Simulation summary

r²SCAN gives an arsenic atom occupying a copper lattice site (As$_{Cu}$) in copper nitride Cu$_3$N (space group #221) (1 out of 24) a ΔE$_{sub}$ of 2.36 eV.

r2SCAN+SOC predicts that a germanium atom occupying a titanium lattice site (Ge$_{Ti}$) in TiRh$_3$ intermetallic (space group #221) (1 out of 8) (remark: doubtful: it includes the strain energy of another functional's geometry) has a ΔE$_{sub}$ of 1.60 eV.

r²SCAN gives a bromine atom occupying a selenium lattice site (Br$_{Se}$) in Ag3 N1 O3 Se1 (space group #161) (1 out of 4) (remark: doubtful) a ΔE$_{sub}$ of 5.10 eV.

SevenNet-0+D3(BJ) (machine-learned potential) gives Ge substituting for Bi (site 1 of 2) in Bi2InSb3Te9 (space group P3m1) (1 in 6) a ΔE$_{sub}$ of 0.32 eV.

BEEF-vdW predicts that La substituting for Ba in Ba3Cr2S6 (space group R-3c) (1 in 12) (remark: not the ground state; doubtful: it includes the strain energy of another functional's geometry) has a ΔE$_{sub}$ of -0.45 eV.

r²SCAN predicts that a chlorine atom occupying a sulfur lattice site (Cl$_{S}$) in palladium silver sulfide Pd$_2$AgS$_3$ (space group #164) (1 out of 18) has a ΔE$_{sub}$ of -0.42 eV.

r2SCAN+rVV10 gives a sodium atom occupying a potassium lattice site (Na$_{K}$) in potassium hafnium hydride K$_2$HfH$_6$ (space group #189) (1 out of 12) (remark: doubtful: it includes the strain energy of another functional's geometry) a ΔE$_{sub}$ of 0.29 eV.

r2SCAN+D4 gives an antimony atom occupying a selenium lattice site (Sb$_{Se}$) in beryllium selenide BeSe (space group #129) (1 out of 16) (remark: doubtful: it includes the strain energy of another functional's geometry) a ΔE$_{sub}$ of 3.41 eV.

PET-OMat-S (machine-learned potential) gives a strontium atom occupying a rubidium lattice site (Sr$_{Rb}$) in rubidium barium bromide RbBaBr$_3$ (space group #59) (1 out of 6) a ΔE$_{sub}$ of 0.00 eV.

r²SCAN predicts that Mo substituting for Ti in TiCu2Al4 (space group R3m) (1 in 4) has a ΔE$_{sub}$ of 0.05 eV.

rVV10 gives a bromine atom occupying a selenium lattice site (Br$_{Se}$) in alpha-GeSe (space group #62) (1 out of 16) (remark: doubtful) a ΔE$_{sub}$ of 0.05 eV.

optPBE-vdW predicts that In substituting for Pt in Pt2B (space group P63/mmc) (1 in 16) (remark: doubtful: it includes the strain energy of another functional's geometry) has a ΔE$_{sub}$ of -0.18 eV.

HSE gives a niobium atom occupying a zirconium lattice site (Nb$_{Zr}$) (next to 2 C and 4 N) in C1 Hf1 N1 Zr1 (space group #99) (1 out of 12) a ΔE$_{sub}$ of 1.40 eV.

r2SCAN+D3(BJ) gives a selenium atom occupying a phosphorus lattice site (Se$_{P}$) in scandium hafnium phosphide Sc$_2$HfP$_2$ (space group #127) (1 out of 16) a ΔE$_{sub}$ of 0.18 eV.

r2SCAN+SOC predicts that a zirconium atom occupying a calcium lattice site (Zr$_{Ca}$) in CaIr$_2$Sn$_2$ intermetallic (space group #67) (1 out of 6) (remark: doubtful: it includes the strain energy of another functional's geometry) has a ΔE$_{sub}$ of 0.81 eV.

GGA-PBEsol predicts that a lithium atom occupying a titanium lattice site (Li$_{Ti}$) in rutile TiO$_2$ (space group #136) (1 out of 16) has a ΔE$_{sub}$ of 9.26 eV.